V₂TeSe₆ (space group No. 162), on the lattice of Sn2TeSe6; PBEsol+DMFT; calculated energy gap 0.00 eV
ordered In₀.₂Ga₀.₈P (space group No. 8), on the lattice of InGa4As5; HSE; calculated smallest valence-to-conduction band gap at the same k-point 1.454 eV
W₆NiGa (space group No. 200), +2.4% biaxial strain in the (110) plane; GGA-PBEsol; density of states within about 0.2 eV of the Fermi energy 0.592 states/eV per atom; energy relative to the unstrained structure 24.23 meV per atom; mean in-plane stress σ_∥ (positive = tensile) 10.61 GPa
MnZnB (space group Cmmm); GGA-PBEsol; min. optical phonon freq. at Γ (imag. as negative) 73.79 1/cm
Hg₃Zn₂S₂Te₃ (space group No. 44); HSE; calculated energy gap 0.62 eV
LaSO (space group No. 64), -3.6% biaxial strain in the (010) plane; PBEsol+D3(BJ); energy relative to the unstrained structure 28.03 meV per atom; mean in-plane stress σ_∥ (positive = tensile) -7.011 GPa
LuSe₅ (space group No. 63); TPSS; density of states within about 0.4 eV of the Fermi energy 0.477 states/eV per atom
C₁₀H₁₈Br₂N₄O₂Sn (space group No. 2); rVV10 (remark: doubtful: the cell isn't fully relaxed); E_f -0.32 eV/atom
Fr₃KBr₄ (space group No. 65), +1.5% uniaxial strain along [010]; PET-MAD-S 1.6 (machine-learned potential) (remark: doubtful: it relaxed to a cell whose proportions differ from the given one's by over 8%); volume 48.2 Å3/atom
KPbBr₃ (space group No. 167); GGA-PBEsol; volume 37.1 Å3/atom
Li₂AuTaSe₂S₂ (space group No. 42), on the lattice of Li2AgTaSe2S2; r2SCAN+SOC; calculated energy gap 0.65 eV
Y2CoMnCSi2 (space group Cm), -1% uniaxial strain along [001]; AM05; density of states within about 0.2 eV of the Fermi energy 0.446 states/eV per atom
Ta3CrW2C3 (space group P3m1), on the lattice of Ta3NbW2C3; r²SCAN; B_0 218 GPa
PdTe5 (space group C2/m), +2% biaxial strain in the (001) plane; HSE; density of states within about 0.2 eV of the Fermi energy 0.082 states/eV per atom
HgCd3Se2Te2 (space group R3m), -2% biaxial strain in the (10-10) plane; GGA-PBEsol; energy relative to the unstrained structure 5.014 meV per atom; mean in-plane stress σ_∥ (positive = tensile) -1.281 GPa
Ga₂Se₂Te (space group No. 109), +1% biaxial strain in the (100) plane, other dimensions held; MS-PBEl (remark: doubtful); harmonic mean of the directional hole effective masses 0.573 m0
Cd₄HgS₄Te (space group No. 8), -0.8% biaxial strain in the (001) plane; GGA-PBEsol (remark: doubtful: the gap is so narrow that the bands may be crossed or inverted); calculated energy gap 0.07 eV
FeRhPdMn (space group I-4m2), at 3 GPa; r2SCAN-L; net magnetization 0.07 μ_B/atom
Pt₆Pd₅Si (space group No. 65), on the lattice of Pt6Ni5Si; HSE; calculated energy gap 0.00 eV
Mg₂HfGeO₆ (space group No. 146), +1.2% uniaxial strain along [0001]; r²SCAN; harmonic mean of the directional hole effective masses 1.615 m0; energy relative to the unstrained structure 0.939 meV per atom; uniaxial stress (+ tensile, − compressive) 2.718 GPa
Pt₂B (space group No. 58), at 16 GPa; PET-OMat-S (machine-learned potential); volume 12.5 Å3/atom
W2TaSe4Te2 (space group P3m1), on the lattice of W2VSe4Te2; r2SCAN+rVV10; density of states within about 0.2 eV of the Fermi energy 0.533 states/eV per atom
Zn₄BiAs₂ (space group No. 1); GGA-PBEsol; theoretical density 7.318 g/cc; average nearest-neighbor distance 2.506 Å; a-axis lattice constant 5.995 Å; lattice parameter b 6.061 Å; unit-cell edge length c 7.833 Å; Zn-site bond distance averaged over the first neighbor shell 2.600 Å
C₄H₂₀B₄Cl₂N₂O₆ (space group No. 2); optB88-vdW; calculated smallest valence-to-conduction band gap at the same k-point 4.050 eV
Mo2FePt9 (space group P4/mmm); BEEF-vdW; volume 15.6 Å3/atom
Pb₇Sn₂ (space group No. 162); r²SCAN; theoretical density 10.24 g/cc; average nearest-neighbor distance 3.441 Å; a-axis lattice constant 6.073 Å; unit-cell edge length c 8.573 Å; ⟨d⟩ from the Pb site to its 12 NNs 3.513 Å
PdSiS (space group No. 29); GGA-PBEsol; G_H 67.91 GPa; Young's modulus (Voigt–Reuss–Hill average) 175.0 GPa; isotropic Poisson ratio (VRH) 0.288; v_L (polycrystal) 6.290 km/s; v_t (polycrystal) 3.430 km/s
LiOsCl₆ (space group No. 166), at 1 GPa; MGGAC; calculated energy gap 1.10 eV
C₂N₂Se (space group No. 64), at 2 GPa; r2SCAN+D3(BJ) (remark: without LO-TO splitting); highest phonon wavenumber at q = 0 (without LO–TO splitting) 2273 1/cm
Ca₂Pt₂Ga (space group No. 71); r2SCAN+SOC; volume 21.1 Å3/atom
KMg₄Sb₃ (space group No. 166); HSE; effective mass of electrons 0.29 m0
Ba₂MnSe₄ (space group No. 69); r²SCAN (remark: not the ground state); E_f -1.55 eV/atom